crystal & symmetry & system & theory & remark & result \\
\hline
Sc4Pt3Zn & R-3m & (0001) surface, ending in Pt over Sc & r2SCAN meta-GGA & - & electron work function 3.8 eV \\
(30$\bar{1}$)-oriented ordered Cd$_{0.5}$Zn$_{0.5}$S surface & Cm, no. 8 & top layer S, then Cd$_2$Zn$_2$S$_3$, from the bulk band edges & HSE06 hybrid DFT & - & E$_{vac}$ − E$_{VBM}$ 6.6 eV \\
Ta$_2$Pt$_3$Se$_8$ & Pbam, no. 55 & Pt$_{i}$ center, in the growth limit that most favours this defect & r²SCAN with HSE06 band edges & - & formation energy in the +2 charge state with the Fermi level at the valence band maximum 1.94 eV; formation energy in the +1 charge state with the Fermi level at the valence band maximum 1.54 eV; formation energy in the 0 charge state with the Fermi level at the valence band maximum 2.04 eV; formation energy in the -1 charge state with the Fermi level at the valence band maximum 3.54 eV; formation energy in the -2 charge state with the Fermi level at the valence band maximum 5.11 eV \\
(110)-oriented SrV$_3$O$_7$ surface & Pnma, no. 62 & top layer O, then V, from the bulk band edges & HSE06 hybrid DFT & - & E$_{vac}$ − E$_{VBM}$ 6.4 eV \\
(210)-oriented cubic antiperovskite Ca$_3$GeO surface & Pm$\bar{3}$m, no. 221 & top layer a half-occupied layer of CaGe, then Ca$_2$O, from the bulk band edges & HSE06 hybrid DFT & - & E$_{vac}$ − E$_{VBM}$ 2.8 eV \\
ceria (CeO2) & Fm-3m & interstitial H & r²SCAN with HSE06 band edges & - & photoluminescence linewidth at 300 K for recombination of a valence-band hole with the defect in charge state 0 0.46 eV \\
CsYCdSe$_3$ & Cmcm, no. 63 & Cd$_{Cs}$ center & HSE06 hybrid DFT & - & E(+/-) - E$_{VBM}$ 1.65 eV; E$_{CBM}$ - E(+/-) 1.49 eV \\
(100)-oriented Sr$_2$Ru$_3$O$_8$ surface & C2/m, no. 12 & top layer Sr, then 4 O & r2SCAN meta-GGA & The ionisation energy lies outside the usual range, so it may be wrong & γ$_{surf}$ 0.9 J m⁻² \\
BaZn$_2$Sn$_2$ & P4/nmm, no. 129 & V$_{Ba}^{0}$ center, Ba-rich & r2SCAN meta-GGA & - & E$_{form}$ 3.6 eV \\
LiWSbO6 & Pbcn & (110) surface, ending in LiO over O, from the bulk band edges & HSE06 hybrid DFT & - & E$_{vac}$ − E$_{VBM}$ 8.6 eV \\
(101)-oriented L-antimony(III) oxyfluoride surface & Pnma, no. 62 & top layer F, then Sb, from the bulk band edges & r²SCAN+rVV10 & - & E$_{vac}$ − E$_{VBM}$ 5.7 eV \\
HfZrO4 & Pc & F on O's site next to interstitial H, an ordered alloy & HSE06 hybrid DFT & - & magnetic moment (q = +2) 0 μ_B; magnetic moment (q = 0) 0 μ_B; magnetic moment (q = -2) 0 μ_B \\